4H-CSi, Ti replacing Si complexed with Be replacing Si (Ti_Si–Be_Si), at the h site of Si and the k site of Si, spin moment 1 μB in charge state -1 and 0 μB in charge state -2 by HISS (remark: such values missed their lab check) -> reorganisation energy λ for q = -1, starting at the q = -2 equilibrium geometry 0.64 eV, Huang-Rhys parameter for charge state -1, from the relaxed geometry of charge state -2 11, 1D effective phonon energy ħΩ, charge -1, -1/-2 CCD 55 meV, reorganisation energy λ for q = -2, starting at the q = -1 equilibrium geometry 0.90 eV, Huang-Rhys parameter for charge state -2, from the relaxed geometry of charge state -1 12, 1D effective phonon energy ħΩ, charge -2, -1/-2 CCD 74 meV
B4 OZn, Sn replacing Zn complexed with Mg replacing Zn (Sn_Zn–Mg_Zn), q = +1, S = 1/2, approximate Cs symmetry by r2SCAN on HSE06 geometries (remark: probably depends on the cell's size) -> total spin-up minus spin-down population of the Mg atoms 0.01 electrons, total spin-up minus spin-down population of the O atoms 0.60 electrons, total spin-up minus spin-down population of the Sn atoms 0.14 electrons, total spin-up minus spin-down population of the Zn atoms 0.25 electrons
isolated V adatom on Pt(111) by r2SCAN+rVV10 (remark: functionals disagree on its spin) -> nearest-neighbor Pt distance at the saddle point of the minimum-barrier hop 2.27 Å, zTS − z_top(clean) for the lowest-barrier hop 1.65 Å, Bader charge at the saddle point of the lowest-barrier hop 1.19 e, size of the adatom's Hirshfeld spin moment at the activated state of the easiest hop 1.84 μ_B
zircon-type HfO4Si, Si-on-Hf antisite defect complexed with B replacing Si (Si_Hf–B_Si), charge -1, atom: O with 1 B at 1.45 Å and 2 Hf at 2.11 to 2.19 Å, 1.4 Å from the defect by r2SCAN meta-GGA -> ground-state partial charge on oxygen from Bader analysis -1.44 e, Δq_Bader(O) relative to the pristine bulk 0.04 e
aqueous hydrolytic cleavage of the Si-O bond of SiF3-OSi(OH)3 (SiO2 cluster model) with acetic acid assistance, explicit solvation by 3 further H2O, 1 mol dm⁻³ etchant, by an associative mechanism by ωB97M-V/SMD//B3LYP-D4 (remark: this method missed its lab check; a lower path may exist) -> gas-phase electronic contribution to the activation free energy at 25 °C 9.4 kJ mol⁻¹, continuum solvation contribution to the Gibbs energy of activation at 25 °C -46.9 kJ mol⁻¹, contribution of the zero-point energy change to the free energy of activation at 25 °C 10.5 kJ mol⁻¹, thermal enthalpy part of the Gibbs energy barrier at 25 °C -4.7 kJ mol⁻¹, −TΔS‡ at 25 °C 65.6 kJ mol⁻¹
Ga- and P-codoped o-Hf0.5Zr0.5O2 (Pca2₁), Ga at 3.12% and P at 3.12% of the cation sublattice, zero stress, one Hf15Zr15GaPO64 SQS supercell, coherent switching path through the t-phase by r2SCAN meta-GGA (remark: not checked against measurements; the tetragonal structure is distorted) -> energy barrier to polarisation reversal, ΔEb 41.1 meV per formula unit, energy difference between the reversed and initial states at fixed dopant positions -7.4 meV per formula unit, spontaneous polarisation along c, taken as half the switched charge 42.1 μC cm⁻²
an O vacancy near the interface of Al2O3 on As-terminated In0.5Ga0.5As(001), 1.8 Å into the amorphous Al2O3 from interface 1, the upper As-terminated (001) face of In0.5Ga0.5As against Al2O3 by HSE06 hybrid DFT (remark: one site in one model; shallow levels aren't counted) -> thermodynamically stable charge state for all Fermi levels in the In0.5Ga0.5As gap 0.00 e
elementary step Al(CH3)3* → Al(CH3)2* + CH3* on Ru(10-15) in the presence of 7.4 preadsorbed CH3 per nm², 1.35 nm² of surface per periodic cell by harmonic transition-state theory on RPBE//rev-vdW-DF2 (remark: the layer rearranges into a higher form than its reference, and a lower one may exist; any barrier to entering the layer is left out; may be too fast, as any rise to the separated fragments isn't counted) -> log₁₀ of the reaction probability per gas-surface collision at 300 °C, without blocking by the layer -20.2
orthorhombic Sb2Se3 (space group Pnma), interstitial P by r2SCAN+rVV10 (remark: this charge state isn't settled) -> Bader charge of the P atom in charge state -3 -0.43 e
pristine In0.5Ga0.5As(110), etch step *Ga + *AsH2 + HCl(g) → *Ga-Cl + AsH3(g) (HCl turning AsH2 into AsH3, with its Cl going to Ga; once the site has reacted with 2 HCl), computational cell spanning 1.46 nm² in the surface plane by r2SCAN+rVV10 (remark: not checked against measurements; a barrierless path may exist; a lower path may exist; the alloy is an ordered stand-in) -> activation barrier relative to the adsorbed reactants 0.74 eV, transition state energy ETS referenced to the free reactants 0.16 eV, E(TS) − E(adsorbed products) 0.32 eV
the aqueous oxidation of the Si-P bond of SiH2(OH)-PH2 (a cluster model of phosphorus-doped silicon) by ClO⁻, 3 further explicit waters, etchant at 1 mol/L, multistep oxidation by DLPNO-CCSD(T)/CBS//B3LYP-D4 plus ωB97M-V/SMD solvation (remark: this method missed its lab check) -> Gibbs free energy of the reactant complex relative to the separated reactants at 25 °C 15.3 kJ mol⁻¹, Gibbs free energy of the first transition state (Si-O bond formation) relative to the separated reactants at 25 °C 36.8 kJ mol⁻¹, Gibbs free energy change for forming the intermediate adduct from the separated reactants at 25 °C 26.3 kJ mol⁻¹, Gibbs energy of the second transition state relative to the separated reactants, P–O forms, Si–P breaks and O–Cl breaks, 25 °C 43.1 kJ mol⁻¹, Gibbs free energy of the product complex relative to the separated reactants at 25 °C -382.2 kJ mol⁻¹
amorphous multicomponent oxide with In, Ga and Zn cations in a mole ratio of 10:1:1, In atom (bonded to 5 O; 3.95 Å from the defect) (the higher in coupling of 2 such) at an O vacancy (charge +2; the missing O was bonded to 4 In; nearest metals In at 2.1 Å, In at 2.4 Å, In at 2.4 Å, In at 2.7 Å and In at 3.6 Å) by HSE06 on r2SCAN geometries (remark: such values missed their lab check, which had only other elements; a learned potential made the glass) -> C_Q(¹¹⁵In) 202 MHz
single Sb atom adsorbed on Al(100) by transition-state theory on RPBE with r2SCAN+rVV10's prefactor (remark: the same calculation in r2SCAN+rVV10 missed its lab check on barriers) -> hop frequency per pathway in the easiest direction at 25 °C 26 s⁻¹, hop frequency per pathway in the easiest direction at 100 °C 3900 s⁻¹, hop frequency per pathway in the easiest direction at 250 °C 1.2e+06 s⁻¹, hop frequency per pathway in the easiest direction at 400 °C 2.9e+07 s⁻¹
GaN (space group P6_3mc) doped with 6.1×10²⁰ cm⁻³ of Zr replacing 1.39% of the Ga atoms, periodic dopants in charge state q = 0, undoped lattice parameters from r2SCAN, w/o SOC by LAK on r2SCAN geometries (remark: not checked against measurements) -> doping-induced shift of the lowest sublevel of the split valence band edge -0.372 eV, spectral weight of the lowest VBM-derived level 8 %, shift caused by doping in the second lowest of the levels split from the top of the valence band -0.015 eV, spectral weight of the second-lowest VBM-derived level 89 %
amorphous multicomponent oxide with In, Ga and Zn cations in a mole ratio of 3:2:1, O atom (neighbours Ga at 1.91 Å (which has 4 O), Zn at 2.02 Å (4 O), In at 2.16 Å (6 O), In at 2.37 Å (6 O)), defect-free, melt-quenched sample 7, broadened by 1 eV, energy scale aligned to the experimental peak of ZnO by r2SCAN with a full core hole (remark: such values missed their lab check; a learned potential made the glass) -> photon energy at which the O K-edge absorption cross section first reaches 0.25 Mb 532.05 eV, center of mass of the O K-edge XAS spectrum between 528 and 548 eV 538.45 eV, energy position of peak 1 of 2 in the O K-edge X-ray absorption near-edge structure 533.8 eV, O K-edge photoabsorption peak location (no. 2 of 2) 536.7 eV
indium zinc oxide (amorphous, 1 In per 3 Zn), interstitial H (charge 0; as H on metal; nearest metals Zn at 1.7 Å, Zn at 2.0 Å, Zn at 2.0 Å, Zn at 2.7 Å and Zn at 3.1 Å) by HSE06 hybrid DFT (remark: not checked against measurements; a learned potential made the glass; the structure isn't a minimum in HSE06) -> E(q) − ½[E(q−1) + E(q+1)], positive when this form is never stable, hydride only at -1 2.07 eV
cubic O3Y2, interstitial H atom complexed with Al replacing Y (H_i–Al_Y), charge +2, spin 1/2, on the Y site with 6 O at a mean 2.28 Å, about C1 symmetry, nucleus: O with 1 Al at 1.82 Å and 3 Y at 2.37 to 2.60 Å, 2.83 Å from the atom with the most spin by HSE06 hybrid DFT -> Np↑ − Np↓ in the atom's PAW sphere 0.045 electrons
indium nitride (InN) (space group P63mc), wurtzite phase, under pure shear stress on the (10-10) plane in the [-12-10] direction by r2SCAN meta-GGA -> shear component of the Cauchy stress at an imposed shear strain of 1.4% 0.79 GPa, shear component of the Cauchy stress at an imposed shear strain of 3.5% 1.97 GPa, shear component of the Cauchy stress at an imposed shear strain of 7% 3.84 GPa, shear component of the Cauchy stress at an imposed shear strain of 10.5% 5.55 GPa, shear component of the Cauchy stress at an imposed shear strain of 14% 7.00 GPa, shear component of the Cauchy stress at an imposed shear strain of 17.5% 8.14 GPa
indium zinc oxide (amorphous, 1 In per 2 Zn), Zn atom (bonded to 4 O; 3.18 Å from the defect) at interstitial H (charge -1; as H on metal; nearest metals Zn at 1.6 Å, Zn at 1.7 Å, Zn at 3.2 Å, Zn at 3.2 Å and Zn at 3.2 Å) by HSE06 on r2SCAN geometries (remark: such values missed their lab check; a learned potential made the glass; usually not the lowest form at this charge) -> C_Q(⁶⁷Zn) -19.5 MHz
β-N4Si3 (space group P63/m), Bi replacing Si (Bi_Si), q = -1, Bi relaxed off-site to a vacancy–interstitial-like geometry, no electron–phonon scattering, defect density 1e20 cm⁻³ by HSE06 (partly with r2SCAN force constants) + T-matrix and Boltzmann transport (remark: the same calculation in r2SCAN missed its lab check on dopants that give free carriers; the defect's scattering is probably a little low; this method makes the pure crystal's conductivity far too high) -> in-plane (⊥ c) lattice thermal conductivity at 300 K 39.5 W/m·K, lattice thermal conductivity along the c axis at 300 K 72.6 W/m·K
rutile TiO2 (space group P42/mnm), Ru on Ti's site, charge +2, spin 1, about C2 symmetry, nucleus: O with 1 Ru at 1.84 Å and 2 Ti at 2.12 to 2.13 Å, 1.84 Å from the atom with the most spin, mean of 2 alike by r2SCAN on HSE06 geometries (remark: in a test radical the isotropic part was over 25% off the all-electron value) -> ¹⁷O A_iso -3.68 MHz, anisotropic ¹⁷O hyperfine coupling constant b (A∥ = a + 2b) -9.84 MHz
bixbyite In2O3 (space group Ia-3), interstitial N atom (N_i), charge +2, spin 1/2, about C1 symmetry, nucleus: In with 6 O at 2.09 to 2.27 Å, 2.6 Å from the atom with the most spin by PBEsol on HSE06 geometries -> CQ(¹¹⁵In) 280 MHz, Voronoi spin population of the atom 0.006 electrons
wurtzite AlN, N monovacancy complexed with Zn replacing Al (V_N–Zn_Al), total magnetic moment 1 μB for q = +1 and 0 μB for q = 0 by r2SCAN + one-dimensional multiphonon theory with HSE06 coupling (remark: depends on where the coupling is taken; such values missed their lab check badly, and real capture can be far faster) -> hole capture cross-section σp at 300 K via direct multiphonon emission, defect charge q = 0 before capture 1.5e-15 cm²
amorphous multicomponent oxide with In, Ga and Zn cations in a mole ratio of 2:1:3, O atom (bonded to 2 In, 1 Ga and 1 Zn at 1.95 to 2.49 Å), defect-free, melt-quenched sample 3 by LAK on r2SCAN geometries (remark: such values missed their lab check; a learned potential made the glass; the sign means little, as η is near 1) -> C_Q(¹⁷O) 2.85 MHz
Ir(111) surface with a (2×2) overlayer of O in fcc hollows at 0.25 ML coverage, band of the rock of CH3 bonded to C (mixed with the C-C stretch of CH3 bonded to C; one mode per cell) at the reacting site after the step Ru(EtCp)2 → C14H17Ru* + H* (Ru(EtCp)2 dissociates at a C-H bond of an ethyl's CH3), cell covering 1.0 square nanometres by DFT (PBEsol) (remark: such values missed their lab check in r2SCAN+rVV10; the product may have lower forms) -> harmonic vibrational wavenumber ν̃ 1053 cm^-1
amorphous Al2O3 with fluorine, reconstructed, one impact of a neutral 35 eV Ar atom, normal incidence, aimed 0.1 Å from the highest Al atom, on a line passing 0.84 Å from an F 1.3 Å above the top and 0.10 Å from an Al at the top, slab at 0 K, depths below the host's highest atom, negative above it by r2SCAN molecular dynamics (remark: one trajectory, not a mean; a learned potential made the glass) -> Ek(slab) after 182.6 fs 12.12 eV, Ek(slab) after 266.6 fs 11.27 eV
amorphous In-Ga-Zn oxide (In:Ga:Zn = 3:1:1), Ga atom (bonded to 4 O; 2.61 Å from the defect) at interstitial H (charge -1; as a hydroxyl; nearest metals Zn at 2.4 Å, In at 2.6 Å, Ga at 2.6 Å, In at 2.7 Å and In at 2.9 Å) by HSE06 on r2SCAN geometries (remark: such values missed their lab check; a learned potential made the glass; metals trap two of the electrons, and in HSE06 such forms are almost never as stable as charge +1; includes a lasting rearrangement of the glass) -> C_Q(⁷¹Ga) -7.5 MHz
CH3CCH3(ads) → CH3CCH2(ads) + H(ads) on tetragonal MoSi2(110) (Mo/Si termination) by RPBE//rev-vdW-DF2 (remark: not checked against measurements) -> energy change of the surface reaction, each species adsorbed on its own 0.15 eV
acid hydrolysis of the In–As bond in the InAs cluster model In(OH)2(H2O)-AsH2 by aqueous H3O⁺, hydrolysis reaction, 6 additional explicit waters, etchant concentration 1 mol/L by ωB97M-V/SMD//B3LYP-D4 (remark: this method missed its lab check; the metal has fewer neighbors than in many solids, so may react far more easily than its film; the metal may hold too few waters; ωB97M-V's barriers on metals are below measured ones) -> gas-phase electronic contribution to the activation free energy at 25 °C 144.6 kJ mol⁻¹, continuum solvation contribution to the Gibbs energy of activation at 25 °C -33.8 kJ mol⁻¹, contribution of the zero-point energy change to the free energy of activation at 25 °C -18.0 kJ mol⁻¹, thermal enthalpy part of the Gibbs energy barrier at 25 °C -1.7 kJ mol⁻¹, −TΔS‡ at 25 °C 3.6 kJ mol⁻¹
Ge4SeS3 (space group P-1), Bi on Se's site, an ordered alloy by HSE06 hybrid DFT -> nearest-neighbour Bi–Ge distance, charge state +1 2.77 Å, distance of the Bi atom from the lattice site, charge +1 0.30 Å, nearest-neighbour Bi–Ge distance, charge state 0 2.75 Å, distance of the Bi atom from the lattice site, charge 0 0.02 Å, nearest-neighbour Bi–Ge distance, charge state -1 2.73 Å, distance of the Bi atom from the lattice site, charge -1 0.21 Å
aqueous cleavage of the Si-O bond of Si(OSiH3)2(CH3)-OSiH3 (a cluster model of a low-k organosilicate) by water (helped by acetic acid), explicit solvation by 3 further H2O, 1 mol dm⁻³ etchant, by an associative mechanism by ωB97M-V/C-PCM//B3LYP-D4 (remark: this method missed its lab check; the change with temperature is unreliable) -> log10 of the Eyring rate constant per bond (s⁻¹) at 80 °C and 1 M etchant -3.3
silicon (100)-(2×1) surface with one NH2 group and one hydrogen atom per dimer and the groups lined up on one side of the row, band of the Hf-N stretch of NH bonded to Hf and Si (one mode per cell) at the reacting site after the step N-H* + Hf(NEtMe)4 → N-Hf(NEtMe)3* + HNEtMe, cell covering 1.2 square nanometres by DFT (PBEsol) (remark: the product may have lower forms) -> average length of the stretching bonds 2.115 Å